Simulation summary

the gas-phase dissociation i-Si4H10 → Si(SiH3)3 + H was studied in PBE0-D3(BJ)//ωB97X-D3(BJ) (remark: not checked against measurements), where its ΔE_diss(0 K) equals 3.39 eV. Within RPBE//rev-vdW-DF2, CHCH(C)O adsorbed on Mo(111) (remark: the same calculation in rev-vdW-DF2 missed its lab check) is found to have a reaction energy to form it from the gases CH₄, H₂O and H₂ of 3.41 eV. the reaction Al(EtCp)(CH3)* → Al(CH3)* + (EtCp)* on Al/Co-terminated CoAl(110) was studied in harmonic transition-state theory on rev-vdW-DF2 (remark: this method missed its lab check on barriers), where its base-10 logarithm of the forward reaction rate constant in s⁻¹ at 200 °C equals 7.7, its base-10 logarithm of the forward reaction rate constant in s⁻¹ at 300 °C equals 8.7, its base-10 logarithm of the forward reaction rate constant in s⁻¹ at 400 °C equals 9.4 and its log10 kb (s⁻¹ per site, unit coverages) at 300 °C equals 7.3. Within GGA-PBEsol, Sc-substituted GaN in the layered hexagonal phase, kept flat, with Sc at 50% cation-site occupancy (in-plane lattice fixed to that of wurtzite (0001) at +2% biaxial strain, one Ga₂₄Sc₂₄N₄₈ special quasirandom structure) (remark: not checked against measurements) is found to have a cell parameter a of 3.448 angstrom and a c-axis lattice parameter of 4.583 angstrom. An In atom (neighbours O at 2.03, 2.16, 2.18 and 2.27 Å; nearest metal Zn at 2.80 Å; 1.98 Å from the defect) with the most spin in its sphere at an O vacancy (charge +1; the missing O was bonded to 1 In and 2 Zn; nearest metals Zn at 1.5 Å, In at 2.0 Å, Zn at 2.6 Å, Zn at 3.3 Å and Zn at 3.4 Å) in amorphous In-Ga-Zn oxide (In:Ga:Zn = 2:1:3) was studied in LAK on r²SCAN geometries (remark: a learned potential made the glass; it may ionize in a larger cell; this form is never the stable one in HSE06), where its integrated s spin density within the atom's PAW sphere equals 0.070 electrons, its np↑ − np↓ within the atomic PAW sphere equals 0.055 electrons and its d component of the site-projected spin magnetisation (PAW sphere) equals 0.014 electrons. Within GGA-PBEsol, the Σ9 (114)[1-10] symmetric tilt grain boundary in CsCl-type RhAl (remark: not checked against measurements) is found to have a specific grain boundary energy of 1.360 J/m^2. Within rev-vdW-DF2//r²SCAN+rVV10, CoCp(CO)2 adsorbed on bare anatase TiO2(101) (coverage 0.86 per nm², intact) (remark: not checked against measurements) is found to have an adsorption energy (negative if bound) of -0.77 eV. Within HSE, an yttrium atom occupying a silicon lattice site in alpha-quartz SiO₂ [P3₂21, #154] (net spin moment: 2 μB for charge +1, 1 μB for charge 0) (remark: it has rearranged away from the named sites; the same atoms are lower as another defect; such values missed their lab check) is found to have a photoluminescence linewidth at 0 K for recombination of a conduction-band electron with the defect in charge state +1 of 0.58 eV. the reaction Rh(EtCp)* → Rh(cyclo[C(CHCH3)CHCHCHCH])* + H* on Rh(111) was studied in r²SCAN+rVV10//rev-vdW-DF2 (remark: the same calculation in rev-vdW-DF2 missed its lab check; the slab's lower magnetic state isn't used), where its activation energy (Ea) relative to the adsorbed reactant state equals 0.79 eV. polar orthorhombic HfO₂ (space group 29) with cation-site Mn at 6.25% and compensating O vacancies on 3.12% of the O sublattice (zero external stress, random alloy modelled by one Hf₃₀Mn₂O₆₂ SQS) was studied in HSE (remark: not checked against measurements), where its cell parameter a equals 5.239 angstrom, its cell parameter b equals 5.030 angstrom and its c-axis lattice parameter equals 5.089 angstrom. Within a collision-limit estimate on CCSD(T)//PBE0-D3(BJ), the gas-phase reaction P(NMe2) → P + NMe2 (remark: not checked against measurements) is found to have an upper bound on log10(k∞/s⁻¹) at 200 °C of -12.8, an upper bound on log10(k∞/s⁻¹) at 300 °C of -7.5 and an upper bound on log10(k∞/s⁻¹) at 400 °C of -3.9. Within r²SCAN+rVV10, the reaction SiH4(g) + Cl* → H* + SiH3Cl(g) (exchange with a surface group; the two bonds swap partners) at a surface Si atom on Si(111) surface with Cl termination (periodic surface cell, 1.15 nm²) (remark: not checked against measurements) is found to have an activation energy with respect to the adsorbed reactant of 2.08 eV, an ETS relative to separated reactants of 1.94 eV, a reverse activation barrier measured from the adsorbed final state of 2.20 eV and a ΔE‡_overall, largest rise from any state to a subsequent one, desorption step included of 2.08 eV.